Calculated properties

crystal, functional, remark, segregation energy from its most stable site in bulk Rh (negative if bound) [eV]
migration of Al along a Σ3 [1-10](112) symmetric tilt grain boundary in fcc-Rh, r2SCAN, this method missed its lab check, -0.09